First-principles data

Crystal; Space group; Case; Theory; Energy of formation [eV]
Nb2AsP; Pc; neutral F interstitial, 32-atom cell, from the pure elements; r2SCAN; -1.52
GaIrY2; P4/mmm, #123; neutral interstitial N atom, supercell size: 32 atoms, reference: pure elements; r2SCAN; -1.91